Simulation summary

ZnTe, interstitial Pd atom | r2SCAN+rVV10 | shortest Pd–Zn bond length, q = +1 2.61 Å